Relaxed structures from a DFT study of atomic O adsorbed on Si-terminated NbSi2(10-12) precovered with 11.7 O per nm²

They can include metastable forms and reference structures, such as a clean host or a free molecule. Learned potentials proposed many of the starting structures, and made any amorphous part.

A slab (Nb27O19Si60), relaxed in rev-vdW-DF2 with the first 45 atoms held:
106
Lattice="14.3393 0 0 -4.658 10.7008 0 0 0 22.5" pbc="T T F"
Si 10.837 1.617 6
Si 6.56 2.243 6.037
Si -0.275 5.184 6
Si 9.787 5.81 6.037
Si 2.952 8.751 6
Si -1.325 9.377 6.037
Si 13.782 0.504 6.487
Si 2.67 4.071 6.487
Si 5.897 7.638 6.487
Nb 8.364 0.541 6.881
Si 4.105 1.081 6.863
Nb 11.592 4.108 6.881
Si 7.332 4.648 6.863
Nb 0.479 7.674 6.881
Si 10.559 8.215 6.863
Nb 0.284 2.986 7.313
Nb 3.511 6.553 7.313
Nb 6.738 10.12 7.313
Nb 1.702 0.082 7.744
Nb 4.929 3.648 7.744
Nb 8.156 7.215 7.744
Si 9.119 3.031 7.763
Si -1.993 6.598 7.763
Si 1.234 10.165 7.763
Si 12.238 1.901 8.138
Si 1.126 5.468 8.138
Si 4.353 9.035 8.138
Si 6.803 2.023 8.588
Si 2.526 2.649 8.626
Si 10.03 5.59 8.588
Si 5.753 6.216 8.626
Si -1.082 9.157 8.588
Si 8.981 9.783 8.626
Si 9.748 0.911 9.076
Si -1.364 4.478 9.076
Si 1.863 8.045 9.076
Nb 4.331 0.947 9.47
Si 0.071 1.487 9.451
Nb 7.558 4.514 9.47
Si 3.298 5.054 9.451
Nb 10.785 8.081 9.47
Si 6.525 8.621 9.451
Nb 10.589 3.393 9.901
Nb -0.523 6.96 9.901
Nb 2.704 10.526 9.901
Si 5.046 3.422 10.301
Nb 0.867 4.036 10.338
Si 8.288 6.999 10.31
Nb 4.096 7.609 10.345
Si -2.835 10.556 10.298
Nb 11.977 0.485 10.353
Si 8.263 2.295 10.704
Si 11.505 5.865 10.704
Si 0.379 9.424 10.71
Si 9.195 9.586 11.249
Si 2.751 2.445 11.276
Si 5.985 6.017 11.27
Si 12.814 3.003 11.364
Si 1.716 6.545 11.358
Si 4.922 10.122 11.367
Si 5.765 1.241 11.544
Si 8.99 4.803 11.546
Si -2.144 8.387 11.592
Nb 0.32 1.272 12.02
Nb 3.562 4.819 12.048
Nb 6.777 8.393 12.046
Si 10.384 2.054 12.088
Si -0.68 5.579 12.063
Si 2.513 9.195 12.095
Nb 3.344 0.159 12.347
Nb 6.598 3.728 12.338
Nb 9.848 7.317 12.363
Nb 11.176 4.582 12.942
Nb 0.091 8.074 12.943
Nb 7.963 0.998 12.961
O 1.568 0.122 13.43
O 4.873 3.731 13.522
O 8.107 7.32 13.519
Si 3.97 2.366 13.769
O 0.356 2.823 13.848
Si 7.202 5.956 13.771
O 3.614 6.37 13.835
O 6.786 9.967 13.819
Si 12.839 0.23 13.887
Si 13.016 2.85 13.926
Si 1.762 3.758 13.932
Si 1.936 6.361 13.945
Si 4.999 7.335 13.932
Si 5.112 9.952 13.942
Si 5.509 0.513 13.971
O 7.671 2.823 13.994
Si 8.748 4.115 13.966
O 10.978 6.395 13.98
Si -3.881 9.447 13.98
O -0.222 9.919 13.958
Si -2.115 7.484 14.205
O 12.381 4.2 14.543
O 1.304 7.715 14.54
O 9.118 0.59 14.569
O 12.461 1.567 14.79
O 2.755 2.733 14.812
O 5.999 6.33 14.827
O 4.623 8.662 14.844
O 9.156 9.98 14.825
O 1.428 5.087 14.86
O -2.829 8.72 15.043

A slab (Nb27O19Si60), relaxed in rev-vdW-DF2 with the first 45 atoms held:
106
Lattice="14.3393 0 0 -4.658 10.7008 0 0 0 22.5" pbc="T T F"
Si 10.837 1.617 6
Si 6.56 2.243 6.037
Si -0.275 5.184 6
Si 9.787 5.81 6.037
Si 2.952 8.751 6
Si -1.325 9.377 6.037
Si 13.782 0.504 6.487
Si 2.67 4.071 6.487
Si 5.897 7.638 6.487
Nb 8.364 0.541 6.881
Si 4.105 1.081 6.863
Nb 11.592 4.108 6.881
Si 7.332 4.648 6.863
Nb 0.479 7.674 6.881
Si 10.559 8.215 6.863
Nb 0.284 2.986 7.313
Nb 3.511 6.553 7.313
Nb 6.738 10.12 7.313
Nb 1.702 0.082 7.744
Nb 4.929 3.648 7.744
Nb 8.156 7.215 7.744
Si 9.119 3.031 7.763
Si -1.993 6.598 7.763
Si 1.234 10.165 7.763
Si 12.238 1.901 8.138
Si 1.126 5.468 8.138
Si 4.353 9.035 8.138
Si 6.803 2.023 8.588
Si 2.526 2.649 8.626
Si 10.03 5.59 8.588
Si 5.753 6.216 8.626
Si -1.082 9.157 8.588
Si 8.981 9.783 8.626
Si 9.748 0.911 9.076
Si -1.364 4.478 9.076
Si 1.863 8.045 9.076
Nb 4.331 0.947 9.47
Si 0.071 1.487 9.451
Nb 7.558 4.514 9.47
Si 3.298 5.054 9.451
Nb 10.785 8.081 9.47
Si 6.525 8.621 9.451
Nb 10.589 3.393 9.901
Nb -0.523 6.96 9.901
Nb 2.704 10.526 9.901
Si 5.047 3.42 10.309
Nb 0.861 4.033 10.335
Si 8.293 6.999 10.311
Nb 4.101 7.62 10.341
Si -2.818 10.563 10.312
Nb 11.974 0.491 10.355
Si 8.252 2.286 10.734
Si 11.5 5.864 10.703
Si 0.373 9.429 10.694
Si 2.754 2.468 11.271
Si 5.969 6.015 11.29
Si 1.727 6.555 11.259
Si 9.202 9.6 11.255
Si 12.802 2.993 11.375
Si 4.906 10.123 11.37
Si 8.992 4.805 11.539
Si 5.73 1.29 11.552
Si -2.147 8.395 11.611
Nb 0.338 1.289 12.028
Si -0.671 5.578 12.038
Nb 6.781 8.404 12.038
Si 10.332 2.084 12.106
Nb 3.552 4.838 12.063
Si 2.465 9.03 12.057
Nb 3.398 0.173 12.373
Nb 6.581 3.722 12.356
Nb 9.849 7.325 12.365
Nb 11.175 4.584 12.944
Nb 0.078 8.09 12.87
Nb 7.888 0.98 13.065
O 1.595 0.15 13.437
O 4.852 3.646 13.533
O 8.105 7.321 13.524
Si 3.891 2.323 13.835
O 0.347 2.908 13.829
Si 7.166 5.976 13.751
O 3.528 6.442 13.826
O 6.877 9.943 13.796
Si 12.911 0.231 13.901
Si 13.016 2.864 13.935
Si 1.74 3.882 13.935
Si 4.952 7.362 13.895
Si 5.206 9.97 13.918
O 7.7 2.844 13.988
Si 8.747 4.157 13.963
O 11.016 6.41 13.966
Si 1.814 6.582 13.975
Si -3.824 9.45 13.978
O -0.302 9.849 14
Si -2.038 7.444 14.254
O 6.602 0.403 14.463
O 9.313 0.661 14.5
O 12.351 4.197 14.559
O 12.504 1.564 14.799
O 2.694 2.85 14.836
O 1.386 5.226 14.846
O 5.941 6.337 14.787
O 4.645 8.705 14.822
O 9.226 9.986 14.845
Si 5.049 0.399 14.892
O -2.776 8.708 15.034
